Task: estimate the r²SCAN result for AuIn (space group Fm3̄m, #225).
Answer: ρ_calc 11.32 g/cm3, energy above the convex hull of competing phases 61 meV per atom, cohesive energy of the solid 3.13 eV per atom and density of states at the Fermi energy 0.33 per eV per atom

Q: What does r²SCAN give for WB2O6 (space group Pmn21)?
A: The ρ_calc is 4.57 g/cm3, the energy above the convex hull of competing phases is 51 meV per atom and the cohesive energy of the solid is 6.55 eV per atom.

Task: estimate the r2SCAN+rVV10 result for Cd7ZnTe8 (space group F-43m).
Answer: ρ_calc 5.76 g/cm3, energy above the convex hull of competing phases 7 meV per atom and cohesive energy of the solid 2.45 eV per atom

Task: estimate the r²SCAN result for delta-SrSiO₃.
Answer: ρ_calc 3.84 g/cm3, energy above the convex hull of competing phases 16 meV per atom and cohesive energy of the solid 6.25 eV per atom
When SrSiO3 (monoclinic, C2/c) is measured, the density is 3.65 g/cm³.

Task: estimate the r²SCAN result for Ac₂SnO (space group Cmcm, #63).
Answer: ρ_calc 7.92 g/cm3, energy above the convex hull of competing phases -1 meV per atom, cohesive energy of the solid 5.30 eV per atom and density of states at the Fermi energy 0.05 per eV per atom

Q: What does r2SCAN+rVV10 give for LiCd₂AlS₄ (space group P2₁, #4)?
A: The ρ_calc is 3.63 g/cm3, the energy above the convex hull of competing phases is 56 meV per atom and the cohesive energy of the solid is 3.61 eV per atom.

Q: What does r²SCAN give for CoPt2Zn (space group P4/mmm)?
A: The ρ_calc is 15.37 g/cm3, the energy above the convex hull of competing phases is 37 meV per atom, the cohesive energy of the solid is 4.74 eV per atom and the density of states at the Fermi energy is 0.38 per eV per atom.

Task: estimate the r²SCAN result for Ba₂Sc₅Pt₄Sb₅S₂ (space group I4̄m2, #119).
Answer: ρ_calc 7.37 g/cm3, energy above the convex hull of competing phases 60 meV per atom, cohesive energy of the solid 5.12 eV per atom and density of states at the Fermi energy 0.10 per eV per atom

Task: estimate the r2SCAN+rVV10 result for BiAlI₄Br₂ (space group P1̄, #2).
Answer: ρ_calc 4.66 g/cm3, energy above the convex hull of competing phases 19 meV per atom and cohesive energy of the solid 2.66 eV per atom

Q: What does r²SCAN give for CuTa2S4 (space group Pmn21)?
A: The ρ_calc is 7.28 g/cm3, the energy above the convex hull of competing phases is -4 meV per atom, the cohesive energy of the solid is 5.61 eV per atom and the density of states at the Fermi energy is 0.28 per eV per atom.

Task: estimate the r²SCAN result for Nb₃Cu₂Ag₂ (space group Fmmm, #69).
Answer: ρ_calc 9.16 g/cm3, energy above the convex hull of competing phases 74 meV per atom, cohesive energy of the solid 4.61 eV per atom and density of states at the Fermi energy 0.53 per eV per atom

Task: estimate the r2SCAN+rVV10 result for MgIn₁₀SnTe₁₂Se₆ (space group P1, #1).
Answer: ρ_calc 5.40 g/cm3, energy above the convex hull of competing phases 52 meV per atom and cohesive energy of the solid 3.09 eV per atom

Task: estimate the r²SCAN result for CaZnS₂ (space group P6₃mc, #186).
Answer: ρ_calc 3.20 g/cm3, energy above the convex hull of competing phases 167 meV per atom and cohesive energy of the solid 3.92 eV per atom

Q: What does GGA-PBEsol give for ordered Ba₀.₅Ca₀.₅Pt₂ (space group F4̄3m, #216)?
A: The ρ_calc is 13.63 g/cm3 and the density of states at the Fermi energy is 0.80 per eV per atom.

Q: What does r2SCAN+rVV10 give for PbLu2Se4 (space group Pnma)?
A: The ρ_calc is 7.88 g/cm3, the energy above the convex hull of competing phases is 4 meV per atom and the cohesive energy of the solid is 4.98 eV per atom.
As measured, it has a density of 7.8206 g/cm³ (orthorhombic, calculated from X-ray cell).

Q: What does r²SCAN give for Ti₁₆Ni₃₁Pt₁₆ (space group Pm, #6) (without spin polarization)?
A: The ρ_calc is 11.73 g/cm3, the cohesive energy of the solid is 5.57 eV per atom and the density of states at the Fermi energy is 0.244 per eV per atom.